Calculated properties

InGaZnO4 in the amorphous state, O atom (bonded to 1 In, 1 Ga and 2 Zn; to 1 In, 2 Ga and 1 Zn without the defect; 3.52 Å from the defect) at an O vacancy holding two H (charge +2; as one H on metal and a hydroxyl; the missing O was bonded to 2 In and 1 Zn; nearest metals In at 2.0 Å, In at 2.3 Å, Zn at 2.7 Å, Ga at 3.4 Å and Ga at 3.6 Å); r2SCAN meta-GGA (remark: such values missed their lab check; a learned potential made the glass; the structure isn't a minimum in HSE06); ¹⁷O quadrupolar coupling constant C_Q -2.68 MHz; EFG asymmetry parameter η 0.79